{"compound": "AlIn2BiSe6", "space_group": "C2/c", "method": "r²SCAN+rVV10", "bulk modulus B [GPa]": 13.3}
{"compound": "ZrTi2O6", "space_group": "P1", "method": "DFT (r2SCAN)", "bulk modulus B [GPa]": 159}
{"compound": "Tl2Mg(SO4)2·6H2O", "space_group": "P2_1/c", "method": "DFT (r2SCAN)", "bulk modulus B [GPa]": 27.0}
{"compound": "AgCuBa2Sb2", "space_group": "P-6m2", "method": "r²SCAN+rVV10", "bulk modulus B [GPa]": 46.6}
{"compound": "Cr2W3V2", "space_group": "R-3m", "method": "DFT (r2SCAN)", "bulk modulus B [GPa]": 198}
{"compound": "Al24Zn3O40", "space_group": "Cm", "method": "DFT (r2SCAN)", "bulk modulus B [GPa]": 202}
{"compound": "TaSrO2N", "space_group": "Cc", "method": "DFT (r2SCAN)", "bulk modulus B [GPa]": 160}
{"compound": "In3AuLa4", "space_group": "P4/mmm", "method": "DFT (r2SCAN)", "bulk modulus B [GPa]": 52.4}
{"compound": "W2TaBiO10", "space_group": "Amm2", "method": "DFT (r2SCAN)", "bulk modulus B [GPa]": 124}
{"compound": "Sn2BaS4", "space_group": "Pnma", "method": "r²SCAN+rVV10", "bulk modulus B [GPa]": 28.6}
{"compound": "Ag3SbSe4", "space_group": "Pmn2_1", "method": "r²SCAN+rVV10", "bulk modulus B [GPa]": 34.5}
{"compound": "Ga3Pt4NiCa2", "space_group": "P-4m2", "method": "DFT (r2SCAN)", "bulk modulus B [GPa]": 122}
{"compound": "PtPd2Rh", "space_group": "P4/mmm", "method": "DFT (r2SCAN)", "bulk modulus B [GPa]": 206}
{"compound": "Sc3CoCu", "space_group": "Fmmm", "method": "DFT (r2SCAN)", "bulk modulus B [GPa]": 81.1}
{"compound": "BaLa8Ir4", "space_group": "C2/m", "method": "DFT (r2SCAN)", "bulk modulus B [GPa]": 30.3}
{"compound": "AlGaLa2", "space_group": "Amm2", "method": "DFT (r2SCAN)", "bulk modulus B [GPa]": 45.9}